DFT-r2SCAN gives ordered Sn0.125Ge0.875P2 (space group Pm) a least direct gap in r2SCAN, from whose bands the model starts of 1.15 eV.